First-principles data

- C14H12BrNO in P21: r²SCAN+rVV10 hole mass (at 2° from a) 3.9 m_e, hole mass (at 2° from the normal to the ab plane) 5.7 m_e, hole mass (along b) 6.3 m_e
- CuIn5Se4S4 in P-42m: r²SCAN+rVV10 hole mass (in the ab plane) 3.2 m_e, hole mass (along c) 4.8 m_e
- KCoZrS3 in P21/m: r²SCAN hole mass (along b) 2.0 m_e, hole mass (at 4° from [101]) 35 m_e
- C9H14N4O4 in P21: r²SCAN+rVV10 hole mass (along b) 17 m_e, hole mass (at 11° from [101]) 19 m_e, hole mass (at 8° from [10−1]) 27 m_e
- Sr2Al2O5 in Ima2: r²SCAN hole mass (along c) 0.81 m_e, hole mass (along b) 1.4 m_e
- Cu3Ga3SiSe8 in P-4: r²SCAN hole mass (in the ab plane) 1.0 m_e, hole mass (along c) 1.1 m_e
- C11H10BrN3O in P-1: r²SCAN+rVV10 hole mass (at 27° from a) 12 m_e, hole mass (at 21° from [11−1]) 30 m_e
- Ba2TaMoN5 in Cmc21: r²SCAN hole mass (along c) 1.4 m_e, hole mass (along a) 1.8 m_e, hole mass (along b) 7.7 m_e
- K2AgPaSe4 in P2/m: r²SCAN+rVV10 hole mass (at 6° from a) 0.62 m_e, hole mass (along b) 1.0 m_e, hole mass (at 6° from the normal to the ab plane) 3.5 m_e
- RbH2SI in Pmma: r²SCAN+rVV10 hole mass (along c) 1.0 m_e, hole mass (along b) 1.4 m_e, hole mass (along a) 6.4 m_e
- Fr2AgBi in Cmcm: r²SCAN+rVV10 hole mass (along a) 1.4 m_e, hole mass (along c) 2.2 m_e, hole mass (along b) 3.2 m_e
- YCoS3 in Pnma: r²SCAN hole mass (along b) 0.30 m_e, hole mass (along a) 0.67 m_e, hole mass (along c) 1.8 m_e
- TlPtH2Cl8 in C2/m: r²SCAN+rVV10 hole mass (at 5° from c) 4.8 m_e, hole mass (at 5° from the normal to the bc plane) 34 m_e, hole mass (along b) 34 m_e
- Rb2B10O14(OH)4·H2O in P-1: r²SCAN hole mass (at 7° from [110]) 8.5 m_e, hole mass (at 13° from [1−10]) 14 m_e, hole mass (at 13° from the normal to the ab plane) 33 m_e
- CaMn2O4 in Fddd: r²SCAN+U hole mass (along c) 1.4 m_e, hole mass (along a) 3.8 m_e, hole mass (along b) 4.5 m_e
- SrZnCo(PO4)2 in P-1: r²SCAN+U hole mass (at 7° from b) 27 m_e, hole mass (at 14° from a) 44 m_e
- Rb3Sr2PaTe6 in C2/m: r²SCAN+rVV10 hole mass (at 9° from a) 2.1 m_e, hole mass (along b) 2.8 m_e, hole mass (at 9° from the normal to the ab plane) 9.2 m_e
- VCl2F2 in P2/c: r²SCAN+U+rVV10 hole mass (at 10° from a) 2.1 m_e, hole mass (at 10° from the normal to the ab plane) 3.9 m_e, hole mass (along b) 19 m_e
- RbKAu2S2 in Amm2: r²SCAN+rVV10 hole mass (along a) 0.58 m_e, hole mass (along b) 1.4 m_e, hole mass (along c) 3.1 m_e
- SrV4O9 in P4/n: r²SCAN+U hole mass (in the ab plane) 10 m_e
- delta-zinc dicyanoaurate: r²SCAN hole mass (along a) 0.54 m_e, hole mass (along b) 3.8 m_e
- Na2Ge3P3 in C2/m: r²SCAN hole mass (along a) 0.25 m_e, hole mass (along b) 1.8 m_e, hole mass (normal to the ab plane) 10 m_e
- CsTlBr2 in R-3m: r²SCAN+rVV10 hole mass (in the ab plane) 2.2 m_e, hole mass (along c) 3.0 m_e
- CoSnF4 in P-1: r²SCAN+U hole mass (at 21° from [1−10]) 1.4 m_e, hole mass (at 22° from [101]) 3.0 m_e, hole mass (at 19° from the normal to the ab plane) 11 m_e